Simulation summary

When Ga6Al2NP7 in Pm is calculated with PBE+D3(BJ), the directionally averaged hole effective mass (harmonic mean) is 0.224 m_e.
When Sn3Ge4SeTe6 in Cm is calculated with TASK, the directionally averaged hole effective mass (harmonic mean) is 0.201 m_e.
When RbLiTaNbO6 in R3m is calculated with GGA-PBEsol, the directionally averaged hole effective mass (harmonic mean) is 1.518 m_e.
When Li2TaNbO6 in R-3 (at 12 GPa) is calculated with GGA-PBEsol (remark: doubtful), the directionally averaged hole effective mass (harmonic mean) is 1.628 m_e.